(001)-oriented TaW₆ surface in I4/mmm, thickness t = 11.1 Å / r2SCAN-L / density of states within about 0.2 eV of the Fermi level: 1.041 states/eV per atom